Relaxed structures from a DFT study of SiH3SiHSiH3 adsorbed on Si-terminated tetragonal WSi2(112) precovered with 12.9 O per nm²

They can include metastable forms and reference structures, such as a clean host or a free molecule. Learned potentials proposed many of the starting structures, and made any amorphous part.

A slab (H7O16Si63W24), relaxed in rev-vdW-DF2 with the first 48 atoms held:
110
Lattice="12.8777 0 0 -3.2607 9.6582 0 0 0 27.5" pbc="T T F"
Si 3.079 3.092 6
Si 9.518 3.092 6
Si -0.154 6.311 6
Si 6.285 6.311 6
Si 3.051 9.531 6
Si 9.49 9.531 6
Si 5.51 2.3 6.67
Si 11.949 2.3 6.67
Si 2.276 5.519 6.67
Si 8.715 5.519 6.67
Si -0.957 8.739 6.67
Si 5.482 8.739 6.67
W 1.479 1.485 7.322
W 7.918 1.485 7.322
W 4.685 4.705 7.322
W 11.124 4.705 7.322
W 1.451 7.924 7.322
W 7.89 7.924 7.322
Si 3.887 0.671 7.973
Si 10.326 0.671 7.973
Si 0.654 3.89 7.973
Si 7.093 3.89 7.973
Si 3.86 7.109 7.973
Si 10.299 7.109 7.973
Si 3.085 3.098 8.643
Si 9.524 3.098 8.643
Si -0.148 6.317 8.643
Si 6.29 6.317 8.643
Si 3.057 9.537 8.643
Si 9.496 9.537 8.643
W 5.493 2.283 9.294
W 11.932 2.283 9.294
W 2.26 5.503 9.294
W 8.699 5.503 9.294
W -0.973 8.722 9.294
W 5.465 8.722 9.294
Si 1.462 1.468 9.946
Si 7.901 1.468 9.946
Si 4.668 4.688 9.946
Si 11.107 4.688 9.946
Si 1.435 7.907 9.946
Si 7.874 7.907 9.946
Si 3.893 0.676 10.616
Si 10.332 0.676 10.616
Si 0.66 3.896 10.616
Si 7.099 3.896 10.616
Si 3.866 7.115 10.616
Si 10.304 7.115 10.616
W 3.082 3.092 11.223
W 9.513 3.083 11.187
W -0.143 6.321 11.217
W 6.279 6.314 11.195
W 3.059 9.525 11.201
W 9.49 9.538 11.214
Si 11.849 2.235 12.049
Si 5.491 2.328 11.992
Si 8.683 5.559 12.016
Si 2.227 5.435 12.121
Si 5.425 8.669 12.058
Si -0.995 8.815 12.061
Si 8.032 1.481 12.534
Si 4.806 4.698 12.521
Si 11.162 4.762 12.538
Si 1.583 1.6 12.634
Si 1.608 7.953 12.557
Si 8.003 7.963 12.577
W 7.2 3.852 13.128
W 10.364 7.124 13.136
W 10.297 0.575 13.221
W 3.978 0.708 13.185
W 0.497 3.902 13.21
W 3.939 6.966 13.274
O 5.853 0.735 14.492
O 9.077 3.857 14.489
O -0.649 7.115 14.559
Si 12.076 2.275 14.683
Si 6.898 5.646 14.7
O 5.867 6.925 14.704
Si 2.452 8.769 14.749
O 12.185 0.551 14.763
Si 9.62 5.461 14.917
O 3.172 5.97 14.877
Si -0.156 8.724 14.947
Si -2.93 8.868 14.851
Si 9.423 2.235 14.953
Si 6.574 2.256 14.975
O 4.042 8.433 15.032
Si 5.789 8.675 14.986
Si 3.802 2.401 15.09
Si 2.011 4.809 15.081
Si -0.442 5.47 15.082
O 8.181 5.94 15.709
O -1.554 9.255 15.726
O 7.985 1.916 15.827
O 10.84 2.475 15.832
O 2.806 3.492 15.762
O 5.233 2.651 15.908
O 10.958 5.287 15.887
O 1.267 8.467 15.866
O 0.844 5.42 16.141
H 9.095 8.246 16.289
Si 6.203 8.683 17.34
Si 8.522 8.752 17.648
H 12.378 0.448 17.821
H 5.775 7.321 17.807
H 6.96 0.724 18.334
H 9.067 1.983 18.498
H 9.114 7.779 18.611
Si 8.412 0.657 18.666
H 8.563 0.216 20.087

A slab (H7O16Si63W24), relaxed in rev-vdW-DF2 with the first 48 atoms held:
110
Lattice="12.8777 0 0 -3.2607 9.6582 0 0 0 27.5" pbc="T T F"
Si 3.079 3.092 6
Si 9.518 3.092 6
Si -0.154 6.311 6
Si 6.285 6.311 6
Si 3.051 9.531 6
Si 9.49 9.531 6
Si 5.51 2.3 6.67
Si 11.949 2.3 6.67
Si 2.276 5.519 6.67
Si 8.715 5.519 6.67
Si -0.957 8.739 6.67
Si 5.482 8.739 6.67
W 1.479 1.485 7.322
W 7.918 1.485 7.322
W 4.685 4.705 7.322
W 11.124 4.705 7.322
W 1.451 7.924 7.322
W 7.89 7.924 7.322
Si 3.887 0.671 7.973
Si 10.326 0.671 7.973
Si 0.654 3.89 7.973
Si 7.093 3.89 7.973
Si 3.86 7.109 7.973
Si 10.299 7.109 7.973
Si 3.085 3.098 8.643
Si 9.524 3.098 8.643
Si -0.148 6.317 8.643
Si 6.29 6.317 8.643
Si 3.057 9.537 8.643
Si 9.496 9.537 8.643
W 5.493 2.283 9.294
W 11.932 2.283 9.294
W 2.26 5.503 9.294
W 8.699 5.503 9.294
W -0.973 8.722 9.294
W 5.465 8.722 9.294
Si 1.462 1.468 9.946
Si 7.901 1.468 9.946
Si 4.668 4.688 9.946
Si 11.107 4.688 9.946
Si 1.435 7.907 9.946
Si 7.874 7.907 9.946
Si 3.893 0.676 10.616
Si 10.332 0.676 10.616
Si 0.66 3.896 10.616
Si 7.099 3.896 10.616
Si 3.866 7.115 10.616
Si 10.304 7.115 10.616
W 9.524 3.082 11.184
W -0.159 6.325 11.186
W 6.276 6.327 11.226
W 3.064 9.531 11.181
W 9.499 9.535 11.212
W 3.107 3.121 11.251
Si 5.539 2.304 12.008
Si 8.704 5.57 12.026
Si 11.845 2.209 12.074
Si 2.148 5.477 12.056
Si -0.974 8.829 12.059
Si 5.373 8.662 12.16
Si 4.907 4.635 12.499
Si 11.181 4.749 12.533
Si 1.576 7.95 12.535
Si 8.069 1.482 12.551
Si 8.038 7.958 12.612
Si 1.654 1.592 12.667
W 7.246 3.854 13.143
W 10.421 7.118 13.13
W 10.313 0.545 13.249
W 4.052 0.682 13.166
W 0.52 3.863 13.184
W 3.779 6.936 13.252
O 6.026 0.635 14.426
O 9.15 3.866 14.484
O -0.511 7.075 14.539
Si -0.706 2.235 14.688
O 12.372 0.538 14.83
Si 6.915 5.68 14.753
O 3.199 5.849 14.76
Si 9.677 5.467 14.922
O 5.893 6.964 14.863
Si 0.095 8.654 14.933
Si 2.941 8.689 14.94
Si -2.727 8.86 14.897
Si 6.668 2.176 14.976
Si 9.499 2.244 14.967
Si 3.905 2.313 15.099
Si 2.033 4.656 15.053
Si -0.374 5.439 15.066
Si 5.929 8.682 15.266
O 8.247 5.952 15.713
O -1.307 9.213 15.713
O 10.937 2.466 15.82
O 2.927 3.431 15.765
O 1.515 8.419 15.807
O 4.325 8.773 15.831
O 8.08 1.962 15.856
O 5.329 2.53 15.924
O 11.027 5.29 15.88
O 0.921 5.338 16.122
H 9.408 8.2 16.33
Si 6.684 8.742 17.533
Si 9 8.747 17.737
H 0.042 0.423 17.822
H 6.228 7.422 18.087
H 9.579 2.13 18.429
H 9.672 7.765 18.636
H 7.52 0.812 18.67
Si 9.003 0.813 18.818
H 9.354 0.541 20.246

A slab (H7O16Si63W24), relaxed in rev-vdW-DF2 with the first 48 atoms held:
110
Lattice="12.8777 0 0 -3.2607 9.6582 0 0 0 27.5" pbc="T T F"
Si 3.079 3.092 6
Si 9.518 3.092 6
Si -0.154 6.311 6
Si 6.285 6.311 6
Si 3.051 9.531 6
Si 9.49 9.531 6
Si 5.51 2.3 6.67
Si 11.949 2.3 6.67
Si 2.276 5.519 6.67
Si 8.715 5.519 6.67
Si -0.957 8.739 6.67
Si 5.482 8.739 6.67
W 1.479 1.485 7.322
W 7.918 1.485 7.322
W 4.685 4.705 7.322
W 11.124 4.705 7.322
W 1.451 7.924 7.322
W 7.89 7.924 7.322
Si 3.887 0.671 7.973
Si 10.326 0.671 7.973
Si 0.654 3.89 7.973
Si 7.093 3.89 7.973
Si 3.86 7.109 7.973
Si 10.299 7.109 7.973
Si 3.085 3.098 8.643
Si 9.524 3.098 8.643
Si -0.148 6.317 8.643
Si 6.29 6.317 8.643
Si 3.057 9.537 8.643
Si 9.496 9.537 8.643
W 5.493 2.283 9.294
W 11.932 2.283 9.294
W 2.26 5.503 9.294
W 8.699 5.503 9.294
W -0.973 8.722 9.294
W 5.465 8.722 9.294
Si 1.462 1.468 9.946
Si 7.901 1.468 9.946
Si 4.668 4.688 9.946
Si 11.107 4.688 9.946
Si 1.435 7.907 9.946
Si 7.874 7.907 9.946
Si 3.893 0.676 10.616
Si 10.332 0.676 10.616
Si 0.66 3.896 10.616
Si 7.099 3.896 10.616
Si 3.866 7.115 10.616
Si 10.304 7.115 10.616
W 9.525 3.083 11.182
W -0.16 6.328 11.187
W 6.275 6.326 11.223
W 3.063 9.53 11.183
W 9.5 9.536 11.21
W 3.107 3.122 11.253
Si 5.532 2.293 12.017
Si 8.703 5.567 12.021
Si 11.854 2.218 12.061
Si 2.15 5.487 12.055
Si -0.976 8.827 12.068
Si 5.374 8.663 12.16
Si 8.069 1.476 12.545
Si 4.907 4.631 12.495
Si 11.18 4.756 12.533
Si 1.577 7.953 12.546
Si 8.035 7.957 12.602
Si 1.654 1.595 12.673
W 7.246 3.841 13.131
W 10.409 7.119 13.136
W 10.321 0.552 13.229
W 4.044 0.674 13.187
W 0.524 3.875 13.177
W 3.788 6.938 13.261
O 6.051 0.625 14.459
O 9.152 3.861 14.458
O -0.511 7.08 14.555
Si -0.697 2.261 14.666
Si 6.896 5.653 14.719
O 12.372 0.568 14.777
O 3.205 5.841 14.765
O 5.88 6.949 14.807
Si 9.676 5.457 14.91
Si -2.789 8.848 14.919
Si 6.676 2.175 14.983
Si 9.495 2.243 14.952
Si 0.083 8.657 14.975
Si 3.005 8.688 14.991
Si 3.908 2.313 15.109
Si 2.034 4.654 15.055
Si -0.376 5.442 15.068
Si 5.993 8.668 15.195
O 8.23 5.923 15.677
O -1.373 9.174 15.748
O 10.938 2.483 15.789
O 2.922 3.427 15.77
O 1.54 8.419 15.816
O 8.089 1.981 15.859
O 5.335 2.543 15.923
O 11.02 5.281 15.872
O 4.428 8.795 15.86
O 0.919 5.332 16.124
H 8.936 8.349 16.36
Si 7.531 8.619 17.058
H 6.213 5.761 17.711
H -0.389 1.522 17.94
Si 11.251 0.838 18.416
Si 7.129 6.721 18.4
H 10.095 1.775 18.472
H 8.405 6.039 18.76
H 6.454 7.206 19.642
H 11.504 0.297 19.786
